Calculated properties

A surface Zn atom (bonded to 3 O, and to N of the adsorbate; 1.6 Å below the adsorbate-free surface's top heavy atom) beside intact adsorbed In(NMe2)3 on clean amorphous InGaZnO4 (adsorption density 0.86 nm⁻²) was studied in r²SCAN ΔSCF on r²SCAN+rVV10 geometries (remark: its lab check passed, but had no case like this; one small patch, and a learned potential made the glass; its calibration, in a metal, may not carry over), where its Zn 2p3/2 binding energy (referenced to the vacuum level of the adsorbate-free surface, calibrated to one measured line) equals 1027.41 eV.